| compound | symmetry | method | remark | result |
|---|---|---|---|---|
| Sr₆Te₅Se | #12 | optB88-vdW | - | hole mass (harmonic mean over directions) 0.316 m_e |
| WPbBaO₆ | #149 | HSE06 | doubtful | hole mass (harmonic mean over directions) 4.906 m_e |
| Sn₅GeS₂Se₂Te₂ | #8 | HSE06 | - | hole mass (harmonic mean over directions) 0.105 m_e |
| scandium sesquiselenide | #12 | GAM | - | hole mass (harmonic mean over directions) 0.800 m_e; shear modulus (Hill average) 23.50 GPa; Young's modulus (Hill average) 60.70 GPa; Poisson's ratio (Hill average) 0.291; longitudinal speed of sound in a polycrystal 4.344 km/s |
| CsH₂As | #5 | TASK | - | hole mass (harmonic mean over directions) 0.795 m_e |
| GaScSb₂S₆ | #6 | v2-sregTM | - | hole mass (harmonic mean over directions) 0.543 m_e |
| LiAlS2 | P-3m1 | AM05 | - | hole mass (harmonic mean over directions) 0.657 m_e |
| Al5P4Sb | I-4m2 | PBEsol | - | hole mass (harmonic mean over directions) 0.376 m_e; shear modulus (Hill average) 40.88 GPa; Young's modulus (Hill average) 104.5 GPa; elastic constant C11 143.0 GPa; elastic constant C12 34.34 GPa |
| In₂CuAuO₄ | #187 | LAK | - | hole mass (harmonic mean over directions) 3.298 m_e |
| CdZrN2 | R-3m | r2SCAN | doubtful | hole mass (harmonic mean over directions) 0.616 m_e |
| CaSrRbO₆I | #146 | r2SCAN | doubtful | hole mass (harmonic mean over directions) 3.508 m_e |
| Y2InTaO7 | Ama2 | r2SCAN | doubtful | hole mass (harmonic mean over directions) 2.193 m_e |
| Zn₄MgSe₅ | #82 | r2SCAN | - | hole mass (harmonic mean over directions) 0.332 m_e |
| AlGaB₂As₂P₂ | #6 | HLE17 | - | hole mass (harmonic mean over directions) 0.270 m_e |
| Al₄In₃As₇ | #160 | SOGGA11 | - | hole mass (harmonic mean over directions) 0.163 m_e |
| Sn₂SrRb₂Se₄ | #12 | r2SCAN | doubtful | hole mass (harmonic mean over directions) 0.636 m_e |
| copper tantalum nitride | #166 | r2SCAN | - | hole mass (harmonic mean over directions) 0.792 m_e |
| K3ScCl6 | R-3 | HSE12 | doubtful | hole mass (harmonic mean over directions) 7.757 m_e |
| AgBGeO₄ | #82 | PBEsol | doubtful | hole mass (harmonic mean over directions) 2.000 m_e |
| potassium calcium triiodide | #148 | r2SCAN | doubtful | hole mass (harmonic mean over directions) 1.172 m_e |
| CdPb₅Se₆ | #12 | r2SCAN | - | hole mass (harmonic mean over directions) 0.467 m_e |
| LuInC3N6 | R3 | r²SCAN+SOC | - | hole mass (harmonic mean over directions) 1.472 m_e; energy of mixing from Lu2C3N6 and In2C3N6 in the R32 structure 0.497 meV/atom |
| ZnBeS₂ | #8 | PBEsol | - | hole mass (harmonic mean over directions) 0.472 m_e; shear modulus (Hill average) 47.24 GPa; Young's modulus (Hill average) 120.0 GPa; highest zone-centre vibration of the computed cell 567.2 cm⁻¹; Poisson's ratio (Hill average) 0.271; longitudinal speed of sound in a polycrystal 6.569 km/s |
| SnSc₂CaO₆ | #146 | r²SCAN+D3(BJ) | - | hole mass (harmonic mean over directions) 2.634 m_e |
| Be₂BaP₂ | #139 | mBEEF | - | hole mass (harmonic mean over directions) 0.273 m_e |
| ZnLiCsO₂ | #156 | r2SCAN | - | hole mass (harmonic mean over directions) 1.988 m_e |
| Rb₂HOCl | #11 | r²SCAN+D3(BJ)-ATM | doubtful | hole mass (harmonic mean over directions) 9.089 m_e |
| ZnCdRbCsF₆ | #216 | LDA | doubtful | hole mass (harmonic mean over directions) 1.004 m_e |
| LiTaN2 | I-42d | PBEsol | doubtful | hole mass (harmonic mean over directions) 1.563 m_e |
| ZnK₂GeO₄ | #82 | r2SCAN | - | hole mass (harmonic mean over directions) 2.491 m_e |
| TaTe₂H | #160 | rVV10 | doubtful | hole mass (harmonic mean over directions) 0.902 m_e |
| AuLiSrGeS₂Se₂ | #1 | HISS | - | hole mass (harmonic mean over directions) 0.480 m_e; shear modulus (Hill average) 16.02 GPa; Young's modulus (Hill average) 41.47 GPa; highest zone-centre vibration of the computed cell 429.0 cm⁻¹; Poisson's ratio (Hill average) 0.294; longitudinal speed of sound in a polycrystal 3.285 km/s |